Computed values

crystal & space group & system & method & remark & result & experiment \\
\hline
Y$_2$C$_3$N$_6$ & #12 & - & DFT-r2SCAN & - & volume per atom 13 A^3/atom & - \\
UZr$_{3}$S$_{4}$Se$_{4}$ & Pm & - & DFT-PBEsol & - & E$_f$ -1.4 eV per atom & - \\
Ga$_7$P$_3$Sb$_4$ & #8 & boron-for-gallium substitution (B$_{Ga}$) (site 1 of 7), 1 of 21 replaced & PET-OMAD-S (machine-learned potential) & - & substitution energy E$_{sub}$ 1.0 eV & - \\
Heusler-type trimanganese silicide & - & - & r²SCAN-L & - & near-Fermi-level density of states (DOS, window half-width ≈ 0.4 eV) 0.805 states/eV per atom; spin polarization ratio near the Fermi energy -14.57 %; maximum site-projected spin moment 1.608 μB & ordered moment 0.19 μB (D0_3, for Mn, 4.2 K, B/D sites) \\
RuPtZnAl & #216 & (110) face, 8.5 Å thick layer & r²SCAN+SOC & - & work function 4.8 eV & - \\
Li$_3$UO$_4$ & #139 & (100) face, 6.7 Å thick layer & DFT-HSE06 & doubtful: it includes the strain energy of another functional's geometry & specific surface energy 0.7 J/m2 & - \\
ScCoNiGa & #216 & neutral scandium on the gallium site (Sc$_{Ga}$), 32-atom supercell, referenced to the pure elements & r²SCAN+rVV10 & - & defect formation energy 1.1 eV & - \\
Ba2MgZn3Al4 & P-4m2 & - & DFT-r2SCAN & - & lattice parameter a 4.508 Å; length of lattice vector c 11.57 Å & - \\
ScPdSi & #62 & (001) face, 3.7 Å thick layer & DFT-PBEsol & - & work function 3.3 eV & - \\
CaY$_4$Rh$_5$ & #123 & (110) face, 7.2 Å thick layer & DFT-PBEsol & - & near-Fermi-level density of states (DOS, window half-width ≈ 0.2 eV) 0.713 states/eV per atom & - \\
HfRh$_6$Sb & #123 & - & r²SCAN+SOC & - & near-Fermi-level density of states (DOS, window half-width ≈ 0.4 eV) 0.683 states/eV per atom & - \\
CoGaSn & #46 & - & BEEF-vdW & - & volume per atom 17 A^3/atom & - \\
TmZnSn$_2$ & #129 & - & DFT-PBEsol & - & E$_f$ -0.5 eV per atom & - \\
LaPtPdIn & #187 & - & DFT-PBEsol & - & E$_f$ -0.8 eV per atom & - \\
BiSO & #139 & (100) face, 5.9 Å thick layer & MACE-MPA-0 (machine-learned potential) & - & specific surface energy 0.5 J/m2 & - \\
ScNb$_2$B$_4$ & #71 & (010) face, 6.7 Å thick layer & PET-OMAD-S (machine-learned potential) & - & specific surface energy 3.6 J/m2 & - \\